| compound | symmetry | system | functional | result |
|---|---|---|---|---|
| MgSnO$_2$ | - | two-dimensional structure | DFT (PBEsol) | mean distance to the nearest neighbour 2.045 Å; height between the outermost atoms 1.469 Å; lattice constant a 3.895 Å; mean distance from the Mg site to its 4 nearest neighbours 1.980 Å |
| ordered P$_2$S$_{1.5}$Se$_{1.5}$ | Cm | +2.4% biaxial strain parallel to (001), zero out-of-plane strain | PBE+D3(BJ) | mean distance to the nearest neighbour 2.318 Å; shortest distance from Se to its first shell of neighbours 2.311 Å; longest distance from Se to its first shell of neighbours 2.597 Å |
| Hg4Te3Se | P-43m | on the lattice of Cd4Te3Se | DFT (PBE) | mean distance to the nearest neighbour 2.780 Å; mean distance from the Hg site to its 4 nearest neighbours 2.822 Å |
| CuSn4AuBi4 | C2 | +2.4% biaxial strain in the (001) plane, other dimensions held | DFT (PBE) | mean distance to the nearest neighbour 2.907 Å; shortest distance from Sn to its first shell of neighbours 2.788 Å; longest distance from Sn to its first shell of neighbours 3.462 Å |
| AgGaSeTe | P3m1 | in the InGaSeTe lattice | PBE+D3(BJ) | mean distance to the nearest neighbour 2.561 Å; mean distance from the Ag site to its 4 nearest neighbours 2.559 Å |
| Zr6CB5 | C2/m | on the lattice of Zr6CN5 | DFT (PBEsol) | mean distance to the nearest neighbour 2.253 Å; mean distance from the B site to its 6 nearest neighbours 2.299 Å |
| CuGaO$_2$ | Cmc2$_1$ | +4.5% biaxial strain parallel to (010), zero out-of-plane strain | rev-vdW-DF2 | mean distance to the nearest neighbour 1.939 Å; shortest distance from O to its first shell of neighbours 1.877 Å; longest distance from O to its first shell of neighbours 2.361 Å |
| ScAlN2 | P4/mmm | +2% biaxial strain in the (110) plane, other dimensions held | DFT (PBE) | mean distance to the nearest neighbour 2.166 Å; shortest distance from N to its first shell of neighbours 2.166 Å; longest distance from N to its first shell of neighbours 2.219 Å |
| Fe$_2$PdNiB$_2$ | Cm | under +6.75% shear between [100] and [010] | DFT (PBEsol) | mean distance to the nearest neighbour 2.086 Å; shortest distance from Ni to its first shell of neighbours 2.050 Å; longest distance from Ni to its first shell of neighbours 2.146 Å |
| tetragonal BaTiO3 | P4mm | +1% uniaxial strain along [001], other dimensions held | DFT (PBEsol) | mean distance to the nearest neighbour 2.087 Å; shortest distance from Ba to its first shell of neighbours 2.793 Å; longest distance from Ba to its first shell of neighbours 2.921 Å |
| Sc5Al2P7 | C2/m | +2% biaxial strain in the (010) plane, other dimensions held | r2SCAN meta-GGA | mean distance to the nearest neighbour 2.594 Å; shortest distance from P to its first shell of neighbours 2.524 Å; longest distance from P to its first shell of neighbours 2.755 Å |
| CuZr | Cm | +3% biaxial strain parallel to (010), zero out-of-plane strain | DFT (PBEsol) | mean distance to the nearest neighbour 2.643 Å; shortest distance from Zr to its first shell of neighbours 2.719 Å; longest distance from Zr to its first shell of neighbours 3.354 Å |
| Ba$_3$ICl$_5$ | - | two-dimensional structure | DFT (PBEsol) | mean distance to the nearest neighbour 3.078 Å; height between the outermost atoms 3.249 Å; lattice constant a 8.273 Å; mean distance from the Ba site to its 6 nearest neighbours 3.105 Å |
| TiSe | P6$_3$/mmc | in the TiS lattice | DFT (PBEsol) | mean distance to the nearest neighbour 2.450 Å; mean distance from the Se site to its 6 nearest neighbours 2.450 Å |
| ordered Zr$_{0.25}$Ti$_{0.75}$Si$_{0.5}$Ge$_{0.5}$ | Pm | +1.6% biaxial strain parallel to (010), zero out-of-plane strain | r2SCAN meta-GGA | mean distance to the nearest neighbour 2.575 Å; shortest distance from Zr to its first shell of neighbours 2.688 Å; longest distance from Zr to its first shell of neighbours 3.037 Å |
| Zr$_3$Si$_3$N$_8$ | P$\bar{6}$ | in the Ge$_3$Si$_3$N$_8$ lattice | DFT (PBE) | mean distance to the nearest neighbour 1.786 Å; mean distance from the Zr site to its 4 nearest neighbours 2.035 Å |
| ZnGa$_6$SiN$_8$ | Pm | in the ZnIn$_6$SiN$_8$ lattice | DFT (PBEsol) | mean distance to the nearest neighbour 2.010 Å; mean distance from the Ga site to its 4 nearest neighbours 2.119 Å |
| ordered BaTi$_{0.5}$Zr$_{0.5}$O$_3$ | P4/mmm | in the Pb$_2$TiZrO$_6$ lattice | DFT (PBE) | mean distance to the nearest neighbour 2.175 Å; mean distance from the Ba site to its 12 nearest neighbours 2.884 Å |
| ordered Ta$_{0.4}$Nb$_{0.6}$N | P$\bar{6}$m2 | +2.4% biaxial strain parallel to (0001), zero out-of-plane strain | DFT (PBEsol) | mean distance to the nearest neighbour 2.244 Å; shortest distance from Ta to its first shell of neighbours 2.241 Å; longest distance from Ta to its first shell of neighbours 2.251 Å |
| Zr$_6$TiGeO$_{16}$ | C2 | -3.6% biaxial strain parallel to (001), zero out-of-plane strain | r2SCAN meta-GGA | mean distance to the nearest neighbour 1.932 Å; shortest distance from O to its first shell of neighbours 1.758 Å; longest distance from O to its first shell of neighbours 2.151 Å |
| In$_3$Se$_2$S | Cm | +2% biaxial strain parallel to (100), zero out-of-plane strain | PBE+D3(BJ) | mean distance to the nearest neighbour 2.613 Å; shortest distance from In to its first shell of neighbours 2.550 Å; longest distance from In to its first shell of neighbours 2.812 Å |
| SnSeTe | - | two-dimensional structure | DFT (PBE) | mean distance to the nearest neighbour 2.820 Å; height between the outermost atoms 3.602 Å; lattice constant a 3.973 Å; lattice constant b 6.954 Å; mean distance from the Sn site to its 8 nearest neighbours 3.126 Å |
| TiTaSi$_2$ | P$\bar{6}$m2 | ε = +2.4% along [001], all other strain components zero | DFT (PBEsol) | mean distance to the nearest neighbour 2.662 Å; shortest distance from Ti to its first shell of neighbours 2.650 Å; longest distance from Ti to its first shell of neighbours 2.956 Å |
| ZrO$_2$ | I4$_1$/amd | in the TiO$_2$ lattice | DFT (PBEsol) | mean distance to the nearest neighbour 1.921 Å; mean distance from the Zr site to its 6 nearest neighbours 1.957 Å |